A15 Mo3Sn; RPBE (remark: not checked against measurements); product ρλ of resistivity and mean free path (constant mean free path) 10.1 ×10⁻¹⁶ Ω m²